DFT results

[DD-RSH-CAM with spin-orbit coupling] Zn2VIO7 [Pc]: calculated electronic band gap = 5.73 eV
[Boltzmann equation in r²SCAN+U] chromium vanadium molybdenum oxide (CrVMoO7) [P-1] (remark: without scattering by spins): κ_lat anisotropy ratio (max/min) at 300 K from BTE calculations using r2SCAN with a Hubbard U correction = 1.46, smallest principal value of the lattice thermal conductivity tensor at 300 K from the Boltzmann transport equation with r²SCAN+U = 2.13 W m-1 K-1, κl,avg (300 K, phonon BTE, r2SCAN+U) = 2.50 W m-1 K-1, r2SCAN+U direction-averaged lattice thermal conductivity κL for 50 nm grains at 300 K = 2.0 W m-1 K-1
[r²SCAN+rVV10] lithium zirconium antimonide (LiZr2Sb3) [P-4m2], (0 0 1)-oriented surface: surface energy per unit area = 0.80 J/m²
[HSE06+D3] Ag2SnSeS2 [Cmc21]: magnetic moment = 0.00 μ_B/atom